Computed values

According to r2SCAN+D3(BJ), magnesium sulphide (F-43m) has an energy relative to the P42/mnm phase of -25.25 meV per atom.
According to LDA, wurtzite BeO (P63mc) has an energy relative to the P42/mnm phase of -24.57 meV per atom.